First-principles data

Calculations on the nitrogen vacancy complexed with the silicon vacancy (VN–VSi) in beta-Si$_{3}$N$_{4}$ (charge 0, spin 1/2, on the N site with 3 Si at a mean 1.73 Å, about Cs symmetry, nucleus: N with 3 Si at 1.70 to 1.75 Å, 2.7 Å from the atom with the most spin, mean of 2 alike) with HSE06 yield a smallest-magnitude principal value of the ¹⁴N hyperfine tensor of 3.86 MHz, a principal component of A(¹⁴N) with the second-largest magnitude of 3.92 MHz, a largest-magnitude principal value of the ¹⁴N hyperfine tensor of 11.8 MHz and a part of the ¹⁴N hyperfine constant a$_{iso}$ due to core-electron spin polarization of -2.38 MHz.